Computed values

Calculations on the (111) superlattice intrinsic stacking fault in Cu-Au compound Cu₃Au (Pm3̄m) (translation vector 1/3[1̄1̄2], at a constant stress giving 3% elongation along the plane normal, with the work against it counted) with r²SCAN (remark: rough) yield an expansion normal to the fault of 0.03 Å. With PBEsol, we obtain for N interstitial at the (112)[11̄0] symmetric tilt GB in θ-CuAl₂ (0.83 nm² per solute atom) (remark: not checked against measurements; the fracture surfaces are metastable) a Rice-Wang change in the work of separation per solute atom (negative if embrittling) (solute at its most stable site on either fracture surface) of -0.19 eV.